Au1 Co1 Ni1 (space group I4mm); HSE06 hybrid DFT (remark: doubtful: the cell isn't fully relaxed); net moment: 1.00 μB/atom
Co1 Lu1 O1 P1 (space group P4/nmm), +1.5% isotropic strain within the (001) plane; LDA (VWN); net moment: 0.08 μB/atom
Bi2 Eu3 (space group P-3m1); HSE06 hybrid DFT; net moment: 4.20 μB/atom
ordered WVS0.5Se3.5 (space group P3m1), keeping the W2Mo2SSe7 lattice; LAK; net moment: 0.16 μB/atom
Co3 In1 N1 (space group Pm-3m); WC; net moment: 0.54 μB/atom
Mn1 Pt8 (space group I4/mmm); HSE06 hybrid DFT; net moment: 0.79 μB/atom
Co1 F6 Na1 (space group R-3); SCAN+rVV10; net moment: 0.25 μB/atom
Gd3 S1 Sc1 (space group Pm-3m); optB86b-vdW+U; net moment: 4.60 μB/atom
Pd4CuIn (space group P3m1), on the lattice of Ag4CuIn; DFT (PBEsol) (remark: doubtful); net moment: 0.08 μB/atom
Ba2 Co1 O2 Se2 Zn1 (space group P3m1); r2SCAN meta-GGA (remark: not the ground state); net moment: 0.38 μB/atom
Fe2 N1 Ni1 Zn1 (space group P4/mmm); DFT (PBEsol); net moment: 0.73 μB/atom
Co2 Ga1 Sc3 (space group P4/mmm), -3.6% uniaxial deformation along [001], cell otherwise fixed; DFT-LDA; net moment: 0.07 μB/atom
Ba1 Fe1 O6 Te1 (space group P312); PBE0; net moment: 0.22 μB/atom
SnIrF6 (space group R-3), on the lattice of PbIrF6; DFT (PBEsol); net moment: 0.12 μB/atom
ordered NiZr0.5Ti0.5O3 (space group R3); r2SCAN meta-GGA; net moment: 0.40 μB/atom
Cd3HgMn2Te6 (space group P3m1), on the lattice of Cd3HgZn2Te6; HSE06 hybrid DFT; net moment: 0.83 μB/atom
C2 Fe1 N2 S2 (space group C2/m), uniaxial strain ε = -1.5% along [100]; HSE06 hybrid DFT (remark: not the ground state); net moment: 0.57 μB/atom
Fe1 Mn2 Ni9 (space group P-3m1); r2SCAN meta-GGA; net moment: 1.38 μB/atom
S8 Sn1 Ta2 V1 (space group Pmm2); r²SCAN+D3(BJ) (remark: doubtful); net moment: 0.13 μB/atom
Al1 F5 Mn1 (space group Immm), +2.4% isotropic strain within the (100) plane; DFT-LDA; net moment: 0.71 μB/atom
Br2 O2 Sm1 Y1 (space group Imma); M05-2X; net moment: 0.83 μB/atom
C2 Cd1 Ni1 O6 (space group R-3); sX-LDA; net moment: 0.20 μB/atom
Zr3MoS4Se2Te2 (space group P1); DFT-LDA; net moment: 0.00 μB/atom
CoCu5 (space group P4/mmm); optB88-vdW; net moment: 0.26 μB/atom